DFT results

Formula; Space group; Method; Result
monoclinic NpMg2Na3Se6; #12; DFT (r2SCAN); "average Bader charge of Na 0.86 e; average Bader charge of Mg 1.69 e; average Bader charge of Np 1.92 e; average Bader charge of Se -1.31 e"
orthorhombic Cs4H2BrF; #74; r²SCAN+rVV10; computed Eg^dir 3.50 eV
Fe3Si; Fm-3m; DFT (r2SCAN); "number of electrons in occupied 3d states per Fe atom 6.9; normalized first moment of the occupied Fe 3d projected density of states about EF -2.51 eV; number of electrons in occupied 3p states per Si atom 3.2; normalized first moment of the occupied Si 3p projected density of states about EF -4.75 eV"
π-Al9FeMg3Si5; -; DFT (r2SCAN); "Fe 3d projected DOS at the Fermi level (states/eV per Fe atom) 0.31; Al 3p projected DOS at the Fermi level (states/eV per Al atom) 0.15; Si 3p projected DOS at the Fermi level (states/eV per Si atom) 0.19"
Sc6As2Te3Se; C2/m; DFT (r2SCAN); "R at λ = 450 nm 28 %; R at λ = 550 nm 28 %; R at λ = 633 nm 29 %; R at λ = 650 nm 29 %"
orthorhombic MnSb4O6Cl2; #19; r²SCAN+U; "me* along b 0.79 m₀; electron effective mass along a 0.98 m₀; c-axis electron effective mass 28 m₀"
rhombohedral PdCo3Cu2Se8; #160; DFT (r2SCAN); magnetic moment 0.00 μ_B/atom
monoclinic C6H8KN5O2; #15; r²SCAN+rVV10; me* 9.70 m₀
trigonal CoLi2NaH6; #164; DFT (r2SCAN); "electric field gradient Vzz at H 1.02 ×10²¹ V/m²; asymmetry parameter of the electric field gradient at H 0.34; absolute value of eQV_zz/h at the hydrogen nucleus 0.071 MHz; frequency of the uppermost H NQR line 0.059 MHz"
monoclinic Zn4Y3Si2; #12; DFT (r2SCAN); "unscreened Drude plasma energy 3.14 eV; smallest eigenvalue of the unscreened plasma frequency tensor 2.19 eV; lowest bulk plasmon energy 14.38 eV; plasmonic quality factor −ε1/ε2 at 633 nm 0.08; solar energy absorption of an opaque layer 48 %; luminous transmittance of a 10 nm thick film 32 %"
rhombohedral Al7Au3Nd; #167; DFT (r2SCAN); "Nd 5d projected DOS at the Fermi level (states/eV per Nd atom) 0.30; Au 5d projected DOS at the Fermi level (states/eV per Au atom) 0.037; Al 3p projected DOS at the Fermi level (states/eV per Al atom) 0.15"
hexagonal Sn3AuPd5; #193; DFT (r2SCAN); "number of electrons in occupied 4d states per Pd atom 9.4; normalized first moment of the occupied Pd 4d projected density of states about EF -3.22 eV; number of electrons in occupied 5d states per Au atom 9.7; normalized first moment of the occupied Au 5d projected density of states about EF -4.60 eV; number of electrons in occupied 5s states per Sn atom 1.4; normalized first moment of the occupied Sn 5s projected density of states about EF -8.16 eV"
monoclinic ordered CoTe0.5Se1.5; #12; hybrid DFT (HSE06); computed electronic band gap 0.00 eV
monoclinic HfMnY2O6; #14; r²SCAN+U shifted to the HSE06 gap; "threshold energy for direct absorption of 1 per micrometer 4.65 eV; computed absorption onset energy minus bandgap 0.02 eV; threshold energy for direct absorption of 10 per micrometer 5.83 eV; α_dir(589 nm) 0.00 per μm; ideal solar cell efficiency for a 0.5 μm thick absorber with direct absorption only 0.0 %"
tetragonal CdNa2GeS4; #82; r²SCAN+rVV10; "electron DOS effective mass 0.32 m₀; electron effective density of states (Nc) at 300 K 4.5e+18 cm⁻³; energy separation to the next conduction band 1.39 eV; effective hole mass 1.3 m₀; valence-band density-of-states effective mass 1.3 m₀; Nv at 300 K 3.9e+19 cm⁻³"
antiperovskite CuMn3N; #221; DFT (r2SCAN); "R at λ = 450 nm 39 %; R at λ = 550 nm 48 %; R at λ = 633 nm 47 %; R at λ = 650 nm 47 %"
monoclinic P4O6; #11; r²SCAN+rVV10; ΔE(VB1–VB2) 0.00 eV
trigonal CoMgTeO6; #163; r²SCAN+U; "G 75.7 GPa; E 192 GPa; Poisson's coefficient ν 0.27; ρ 5.37 g/cm3; incompressibility K 129 GPa; universal elastic anisotropy index 0.44"
tetragonal Nb2Bi2BaO9; #139; r²SCAN shifted to the HSE06 gap; "threshold energy for direct absorption of 1 per micrometer 4.14 eV; computed absorption onset energy minus bandgap 1.31 eV; threshold energy for direct absorption of 10 per micrometer 4.27 eV; α_dir(589 nm) 0.00 per μm; ideal solar cell efficiency for a 0.5 μm thick absorber with direct absorption only 0.3 %"
monoclinic GaCu2Sc8; #12; DFT (r2SCAN); "number of electrons in occupied 4p states per Ga atom 2.7; normalized first moment of the occupied Ga 4p projected density of states about EF -2.23 eV"
tetragonal AgCuLa4; #123; DFT (r2SCAN); "μ_0M_s 0.16 T; spin polarization ratio at the Fermi level -13 %"
CuZnGa3; C2/m; DFT (r2SCAN); "spectral width of the hyperbolic regime 0.00 eV; average interband ε₂ between 800 and 2500 nm 62"
monoclinic ZrLaBa2O6; #12; DFT (r2SCAN); "absolute value of eQV_zz/h at the lanthanum nucleus 16.5 MHz; frequency of the uppermost La NQR line 3.47 MHz; electric field gradient Vzz at Zr -1.62 ×10²¹ V/m²; asymmetry parameter of the electric field gradient at Zr 0.50; absolute value of eQV_zz/h at the zirconium nucleus 6.90 MHz; frequency of the uppermost Zr NQR line 1.98 MHz"
monoclinic Sn4Mg2Sr3; #12; DFT (r2SCAN); electronic DOS at the Fermi energy 0.21 per eV per atom